First-principles data

compound & space group & case & method & remark & result & measured \\
\hline
hydrogen loss from EtCp on Mo(110) (EtCp_ad → cyclo[C(CHCH$_{3}$)CHCHCHCH]_ad + H_ad) & - & - & harmonic transition-state theory on rev-vdW-DF2 & this method missed its lab check on barriers & log10(k$_{f}$/s⁻¹) at 200 °C 12.7; log10(k$_{f}$/s⁻¹) at 300 °C 12.7; log10(k$_{f}$/s⁻¹) at 400 °C 12.7; log10 of the backward rate constant in site⁻¹ s⁻¹ at 300 °C and unit coverages 6.2 & - \\
pristine Ru(0001) surface & - & reaction BCl3 → BCl2* + Cl* (dissociative adsorption), 1.01 nm² surface cell & rev-vdW-DF2//r2SCAN+rVV10 & not checked against measurements & reactant adsorption energy (negative if bound) -1.59 eV; energy change on going from the separated reactants to the product -2.47 eV & - \\
Co & Fm-3m & free-standing 0.49 nm thick (110) film, 4 atomic layers, 300 K, current along [001] & GGA-PBEsol & not checked against measurements & ballistic Landauer conductance per unit width at μ − E$_{F}$ = -0.2 eV 9.05 G₀/nm; ballistic Landauer conductance per unit width at μ − E$_{F}$ = -0.1 eV 9.31 G₀/nm; ballistic Landauer conductance per unit width at μ − E$_{F}$ = +0.1 eV 8.67 G₀/nm; ballistic Landauer conductance per unit width at μ − E$_{F}$ = +0.2 eV 9.65 G₀/nm & - \\
a-Si$_{3}$N$_{4}$ slab terminated by NH$_{2}$ (4.3 nm⁻²) and NH (4.3 nm⁻²) & - & MoCl5 adsorbed on a full inhibitor layer of benzotriazole (bound by benzotriazole + NH2* → C6H4N3* + NH3; 3.4 per nm²), less one molecule per cell,, 1.16 nm² supercell & r2SCAN+rVV10 & not checked against measurements; one patch of a glass that a learned potential made; the slab has a lower form & non-dissociative adsorption energy (negative if bound) -1.24 eV & - \\
gaseous SiBr2 & - & - & PBE0-D3(BJ) & - & interatomic distance between the central silicon atom and the bromine atom of the ligand 2.246 Å; q(Si) of the central atom, IAO 0.45 e; Bader charge of the central Si atom 1.34 e & - \\
4H-SiC & P63mc & Mg on Si's site next to a vacancy of C, 4H polytype, charge -1, spin 1/2, on the hexagonal site of C and the quasi-cubic site of Si, about Cs symmetry, nucleus: Mg with 3 C at 2.09 to 2.12 Å, part of the defect, 3.0 Å from the atom with the most spin & r2SCAN on HSE06 geometries & - & ²⁵Mg nuclear quadrupole coupling constant 16.6 MHz; atomic spin population (Voronoi partitioning) 0.029 electrons & - \\
reaction in water in which HO$_{2}$⁻ retains its O–O bond while cleaving the Si–O bond of a Si(OH)$_{2}$F-OSiH$_{3}$ cluster used to model SiO$_{2}$ & - & 3 extra explicit H2O, [etchant] = 1 M, associative pathway & r2SCAN-D4/SMD//B3LYP-D4 & this method missed its lab check & Gibbs free energy of activation ΔG‡ at 25 °C for the greatest climb from the reactants or any previously reached minimum 61.8 kJ/mol; log10 of the Eyring rate constant per bond (s⁻¹) at 25 °C and 1 M etchant 2.0 & - \\
surface-bound CH$_{3}$CH(CH$_{3}$)O on the mixed Si/Ti-terminated (0001) plane of Ti$_{5}$Si$_{3}$ & - & surface cell area 1.44 nm² & r2SCAN+rVV10//rev-vdW-DF2 & not checked against measurements; the surface itself rearranges; a forced packing, past saturation; run without spin, with rev-vdW-DF2's change with spin added; the program warned about an electronic state & E$_{f}$/adsorbate (mean) at 6.3 per nm², gas references CH$_{4}$, H$_{2}$O and H$_{2}$ 1.00 eV & - \\
zinc-blende aluminium arsenide & F$\bar{4}$3m, no. 216 & interstitial Si atom & r2SCAN with HSE06 band edges & a lower state may be missing; a charge may not be stable & (2+/+) charge transition level above the VBM 1.25 eV; (2+/+) charge transition level below the CBM 0.84 eV; (+/0) charge transition level above the VBM 1.34 eV; (+/0) charge transition level below the CBM 0.75 eV; (0/-) charge transition level above the VBM 1.98 eV; (0/-) charge transition level below the CBM 0.11 eV & - \\
gas-phase dissociative electron attachment e⁻ + Sb(NMe2) → Sb⁻ + NMe2 & - & - & ωB97M-V//ωB97X-D3(BJ) & not checked against measurements; a ground state's spin is unsure & thermochemical threshold at 0 K 0.81 eV & - \\
OH-terminated amorphous HfO$_{2}$ (6.7 OH nm⁻²) & - & reaction O-H* + Hf(NMe2)4 → O-Hf(NMe2)3* + HNMe2 (Hf(NMe2)4 = tetrakis(dimethylamido)hafnium) at a full inhibitor layer of 1,2,4-triazole (bound by triazole + OH* → C2H2N3* + H2O; 4.2 per nm²), in-plane cell area 1.19 nm², pressure of the gas 10 Pa & transition-state theory on r2SCAN+rVV10 & not checked against measurements; a surface atom is drawn up, over an unknown barrier; one patch of a glass that a learned potential made; with estimated vibrations & log10(r$_{net}$ / s⁻¹) per site at 150 °C, competing reactions neglected -6.4; log10(r$_{net}$ / s⁻¹) per site at 250 °C, competing reactions neglected -6.6; log10(r$_{net}$ / s⁻¹) per site at 350 °C, competing reactions neglected -6.7 & - \\
low quartz (silicon(IV) oxide) & - & Pt dopant on a Si site, charge 0, spin 1, about C2 symmetry, nucleus: Si with 4 O at 1.60 to 1.62 Å, 3.3 Å from the atom with the most spin, mean of 2 alike & HSE & - & atomic spin population (Voronoi partitioning) 0.004 electrons; s-projected spin magnetization within the atom's PAW sphere -0.001 electrons; d contribution to the site's PAW-sphere spin magnetisation 0.003 electrons & - \\
five-coordinate site of α-AlF$_{3}$(01$\bar{1}$2) & - & reaction Al* + 3 F* + pyridine(g) → Al vacancy + AlF3(py)(g) (py = pyridine) at a top Al atom (originally bonded to 5 F), 1.92 nm² surface cell & rev-vdW-DF2//r2SCAN+rVV10 & not checked against measurements & overall reaction energy per removed atom 2.92 eV & - \\
niobium(V) chloride & C2/m, no. 12 & - & optB88-vdW//rev-vdW-DF2 & not checked against measurements; has imaginary modes & formation energy from the elements -1.53 eV per atom & formation enthalpy = -797.5 kJ/mol (monoclinic, 298 K) \\
gas-phase reaction TaH(OMe)4 → Ta(OMe)3 + MeOH & - & - & r2SCAN-D4//PBE0-D3(BJ) & not checked against measurements & ΔrH(298 K) 274.1 kJ/mol & - \\
a-InGaZnO$_{4}$ obtained at a quenching rate of 3 K ps⁻¹ & - & Zn atom (neighbours O at 1.90, 1.98 and 2.04 Å; H at 1.74 Å; nearest metal Ga at 2.85 Å; 1.74 Å from the defect) at an O vacancy holding one H (charge +1; as H on metal; the missing O was bonded to 2 In and 1 Zn; nearest metals Zn at 1.8 Å, In at 2.1 Å, In at 2.1 Å, Ga at 3.3 Å and Zn at 3.5 Å) & r²SCAN & such values missed their lab check; a learned potential made the glass & zinc-67 quadrupolar coupling C_Q 24.4 MHz; electric field gradient asymmetry parameter 0.62 & - \\
amorphous gallium zinc oxide with an atomic Ga:Zn ratio of 5:1 & - & Ga atom (neighbours O at 1.85, 1.86 and 1.88 Å; H at 1.69 and 1.76 Å; nearest metal Ga at 2.86 Å; 1.64 Å from the defect) at an O vacancy holding two H (charge 0; as two H on metals; the missing O was bonded to 3 Ga; nearest metals Ga at 1.6 Å, Ga at 2.0 Å, Ga at 2.1 Å, Ga at 3.5 Å and Ga at 3.5 Å) & HSE06 ΔSCF on r2SCAN geometries & not checked against measurements; a learned potential made the glass & XPS chemical shift ΔE$_{b}$ of the Ga 2p level relative to its mean in the defect-free film 0.20 eV & - \\
O-vacancy defect near the interface of an amorphous Al$_{2}$O$_{3}$ film on amorphous InGaZn$_{4}$O$_{7}$ & - & 5.2 Å deep in the a-Al$_{2}$O$_{3}$ layer measured from interface 1, bonded to 3 Al & HISS & one site in one model; one charge is only metastable; a nearby site is lower; a lower state of another sort isn't counted; includes a wider rearrangement of the stack; not converged with the cell's size; a lower structure may be missing; the same calculation in HSE06 missed its lab check & (+2/0) charge transition level above the VBM of amorphous InGaZn$_{4}$O$_{7}$ 4.69 eV & - \\
(Li, P)-codoped w-GaN with Li on 8.33% and P on 8.33% of cation sites & - & zero pressure, one Ga$_{40}$Li$_{4}$P$_{4}$N$_{48}$ SQS & r2SCAN+rVV10 & not checked against measurements & lattice constant a 3.158 Å; unit-cell parameter c 5.152 Å & - \\
amorphous In-Ga oxide (In:Ga = 3:1) & - & O atom (of a hydroxyl; neighbours Ga at 1.92 Å (which has 4 O), Ga at 2.22 Å (5 O), In at 2.47 Å (4 O); H at 0.969 Å; 0.97 Å from the defect) at interstitial H (charge -1; as a hydroxyl; nearest metals Ga at 2.4 Å, Ga at 2.5 Å, In at 2.7 Å, Ga at 2.8 Å and In at 3.0 Å) & LAK ΔSCF on r2SCAN geometries & a learned potential made the glass; it may ionize in a larger cell; metals trap two of the electrons, and in HSE06 such forms are almost never as stable as charge +1; includes a lasting rearrangement of the glass; without the cell's charged background, about 0.2 eV higher per unit of positive charge & XPS chemical shift ΔE$_{b}$ of the O 1s level relative to its mean in the defect-free film 2.09 eV & - \\
gas-phase reaction SnCl3(NMe2) → SnHCl3 + MeN=CH2 & - & - & ωB97M(2)//PBE0-D3(BJ) & not checked against measurements & ΔH^‡(298 K), single step 250.6 kJ/mol & - \\
tantalum disilicide & P6$_{2}$22, no. 180 & interstitial F atom & RPBE & not checked against measurements & formation energy relative to the most stable F site in the extreme Ta-rich limit, where a native defect has zero formation energy 1.86 eV; formation energy relative to the most stable F site in the extreme Si-rich limit, where a native defect has zero formation energy 2.33 eV; relative formation energy of F (most stable site = 0) at chemical potentials midway between the two limits 0.92 eV & - \\
adsorbate-free Ir(111) & - & C atom (in CH3; bonded to 3 H, and to Ir of the surface) of the adsorbed product of the step SiMe3* → SiMe2* + Me* (earlier: SiMe3(NMe2) dissociates at its bond to NMe2), coverage 0.98 × 10¹⁴ cm⁻² & r2SCAN+rVV10 & the product may have lower forms & C–H bond length 1.09 Å; r(C_ads–Ir_surf) 2.11 Å; vertical position with respect to the top non-H surface atom prior to adsorption 2.2 Å & - \\
gas-phase dissociative electron attachment e⁻ + Ti(OEt)2 → Ti(OEt) + OEt⁻ & - & - & PBE0-D3(BJ)//ωB97X-D3(BJ) & not checked against measurements; a ground state's spin is unsure & thermochemical threshold at 0 K 3.28 eV & - \\
parallel bilayer of PtS2 on H-MoTe2 midway between AbA BcA and AbA CaB stacking & - & site order bottom to top, uppercase = anion, coherently strained layers & rev-vdW-DF2 & not checked against measurements & electrostatic potential difference (vacuum above minus vacuum below) -327.9 mV & - \\
clean (001) surface of C54-phase TiSi$_{2}$ compared with an amorphous HfO$_{2}$ surface bearing 6.7 OH/nm² & - & initial uptake of MoO2Cl2 after the inhibitor butanal (100 Pa; a layer with a one-molecule gap in each cell wherever it stays), at 10 Pa precursor & transition-state theory on r2SCAN+rVV10 (no better than guessing on published processes) & this method missed its lab check on sticking probabilities; first steps on ideal surfaces, not a film's selectivity; one patch of a glass that a learned potential made; the slab has a lower form; this approach missed its lab check on selectivity; uptake on HfO2 is rough & decimal log of the ratio of uptake rates on TiSi$_{2}$(001) and on HfO$_{2}$ at 250 °C 0.0 & - \\
α-ThSi2-type LaGe2 & I41/amd & r2SCAN structure & PBEsol + Boltzmann transport with a constant mean free path & not checked against measurements & orbital MR (B ⊥ I, Bλ = 100 T nm, three-axis average) 3.5 %; orbital MR (B ⊥ I, Bλ = 1000 T nm, three-axis average) 89 %; longitudinal orbital MR (three-axis average, field × mean free path = 100 T nm) 1.9 %; longitudinal orbital MR (three-axis average, field × mean free path = 1000 T nm) 31 % & - \\
Na substitutional at the Sn site of freestanding single-layer 1T-SnS$_{2}$ & - & - & rev-vdW-DF2 & the same atoms are lower as another defect; such values missed their lab check & (0/-) charge transition level above the VBM 1.05 eV; (0/-) charge transition level below the CBM 0.44 eV; (0/-1) transition level referenced to vacuum -5.90 eV & - \\
gas-phase dissociation Sn(OH)(OiPr)⁺ → Sn(OiPr) + OH⁺ & - & - & ωB97M-V//ωB97X-D3(BJ) & not checked against measurements & dissociation energy at 0 K 8.28 eV & - \\
NbSi2 & P6222 & - & r2SCAN + defect scattering theory & not checked against measurements; this defect holds the excess only below a site fraction of about 3e-14 at 400 °C & residual resistivity per at.% excess Nb in the dilute limit, with Si vacancies as the compensating defect 162 μΩ·cm & - \\
beta-gallium sesquioxide & C2/m, no. 12 & Mo dopant on a Ga site, lowest-energy structure taken separately for each charge & HSE & not checked against measurements & relaxation volume in charge state +3 with the Fermi level at the valence band maximum 8.3 Å³; defect relaxation volume in charge state +3 at E$_{F}$ = E$_{CBM}$ 30.6 Å³; slope of defect formation energy vs. (001) biaxial tensile strain, charge state +3, Fermi level at VBM -142 meV/%; rate of change of formation energy with axial tensile strain, stress applied along [100] only, charge +3, electron chemical potential at the valence band maximum -18 meV/% & - \\
single layer of SnS-type SnTe & - & -4% in-plane biaxial strain, relaxed starting from a polar phase & GGA-PBEsol & not checked against measurements; it has no polar well & E$_{VBM}$ − E$_{vac}$ (top side) -3.443 eV; conduction band minimum relative to the top vacuum level -3.143 eV & - \\